First-principles data

SrPbHfTiO6 (Pmmm) | DFT-PBEsol (remark: doubtful: the cell and its end members may not have kept one structure) | ΔH_mix relative to Sr2HfTiO6 (P4/mmm) and Pb2HfTiO6 (P4/mmm) -0.819 meV atom⁻¹